DFT results

At the PBEsol+SOC level, CrPd8 (space group I4/mmm) (FM) shows a N(E) within ~0.4 eV of E_F of 1.357 states/eV per atom, a max. atomic spin moment m_s of 2.548 μ_B and a maximum absolute local orbital moment of 0.050 μ_B. At the optPBE-vdW level, Pd5RhCo10 (space group C222) shows a N(E) within ~0.4 eV of E_F of 1.161 states/eV per atom, a spin polarization near the Fermi level of -59.10 % and a max. atomic spin moment m_s of 1.788 μ_B. According to GGA-PBEsol, Ag7AuCd2Sb (space group Cm) has a N(E) within ~0.4 eV of E_F of 0.269 states/eV per atom. According to OFR2, Sr3NbFe2O9 (space group P-3m1) has a N(E) within ~0.4 eV of E_F of 0.226 states/eV per atom, a spin polarization near the Fermi level of -46.33 % and a max. atomic spin moment m_s of 2.957 μ_B. According to WC, CoPd2 (space group Cmcm) (spins parallel) has a N(E) within ~0.4 eV of E_F of 1.167 states/eV per atom, a spin polarization near the Fermi level of -66.81 % and a max. atomic spin moment m_s of 2.039 μ_B. At the r²SCAN level, HfFe4Al8 (space group I4/mmm) (at 10 GPa) shows a N(E) within ~0.4 eV of E_F of 0.402 states/eV per atom, a spin polarization near the Fermi level of -24.33 % and a max. atomic spin moment m_s of 1.670 μ_B. At the GGA-PBEsol level, Ag3Ga2BiSe6 (space group C2/m) shows a N(E) within ~0.4 eV of E_F of 0.228 states/eV per atom. According to HSE12s, Sc4Hf2TlIn (space group P4/mmm) has a N(E) within ~0.4 eV of E_F of 0.815 states/eV per atom. According to TASK, Mg2GdAu (space group I4/mmm) has a N(E) within ~0.4 eV of E_F of 0.271 states/eV per atom and a max. atomic spin moment m_s of 7.115 μ_B. According to HSE06, PdCu6Al7 (space group P2/m) has a N(E) within ~0.4 eV of E_F of 0.171 states/eV per atom. According to LDA, NbMoAs4 (space group P2/m) has a N(E) within ~0.4 eV of E_F of 0.374 states/eV per atom. At the LDA level, TiSn3S7Te (space group P3m1) (uniaxially strained by +2.4% along [11-20], zero transverse strain) (remark: doubtful: the average over energy may be far from the value at the Fermi level itself, and can even change the other way) shows a N(E) within ~0.4 eV of E_F of 0.309 states/eV per atom.